First-principles data

Within r²SCAN on r²SCAN+rVV10 geometries, a surface Mo atom (bonded to 10 Mo, and to F of the adsorbate; level with the adsorbate-free surface's top heavy atom; one of 2 alike) beside intact adsorbed CF3 on bare Mo(110) (coverage 0.89 per nm²) is found to have a Bader effective charge of molybdenum in the ground state of 0.15 e and an atoms-in-molecules (AIM) charge on Mo with the core vacancy present and its charge counted of -0.28 e.